First-principles data

According to hybrid DFT (HSE06), the O_N defect (next to 2 Mg, 3 Nb and 1 Sc) in MgScNb2N4 [P2/m] (1 in 16) (remark: doubtful: the cells may differ in a second way, such as a distortion that only some of them made, so their differences needn't come from the stated change) has a density of states within about 0.4 eV of the Fermi level of 0.132 states/eV per atom.
At the DFT (r2SCAN) level, the Hf_Zr defect (next to 3 C) in Zr3AlCN [P-3m1] (1 in 18) shows a substitution energy of -0.08 eV.